First-principles data

| Crystal | Case | Method | Remark | Result |
|---|---|---|---|---|
| Si/Ti-terminated C54-TiSi₂(131) surface with one top-plane Si atom replaced by Ag | indices refer to a cell with a < b < c | r2SCAN+rVV10 on rescaled rev-vdW-DF2 geometries | the same calculation in rev-vdW-DF2 missed its lab check on pure metals | substitutional energy of Ag at the Si site (μ_Ag and μ_Si from the pure solids) 1.15 eV; energy of segregation from the corresponding site 4.6 Å deep to this site (negative if favorable) -1.27 eV |
| Pd substituted for one Mo atom 0.1 Å beneath the Mo/Si-terminated tetragonal MoSi₂(110) surface | - | rev-vdW-DF2 | this method missed its lab check on pure metals | substitutional energy of Pd at the Mo site (μ_Pd and μ_Mo from the pure solids) -0.95 eV; energy of segregation from the corresponding site 4.6 Å deep to this site (negative if favorable) -2.94 eV |